First-principles data

Task: estimate the PET-OMat-S (machine-learned potential) result for tetragonal AlZr3Ti2 (P4/mmm, no. 123).
Answer: elastic constant C44 55.68 GPa, Poisson's ratio (Hill average) 0.336, longitudinal speed of sound in a polycrystal 4.989 km/s, transverse speed of sound in a polycrystal 2.478 km/s and elastic Debye temperature 304.7 K

Task: estimate the HSE06 result for rhombohedral ordered In0.5Al0.5P0.5Sb0.5 (R3m, no. 160).
Answer: computed smallest direct gap 0.184 eV

Q: What does PBEsol give for Zn3In3As2PTe3 (Cm)?
A: The computed band gap is 0.3 eV.

Q: What does PBEsol give for rhombohedral SrPdF6 (R-3, no. 148)?
A: The computed band gap is 2.2 eV.